First-principles data

Compound  Functional  Remark  N_i migration barrier, [1-12] direction [eV]  N_i migration barrier, [1-1-1] direction [eV]
N diffusion along the Σ3 (110) twist grain boundary in bcc Mo  DFT-r2SCAN  this method missed its lab check  1.66  1.69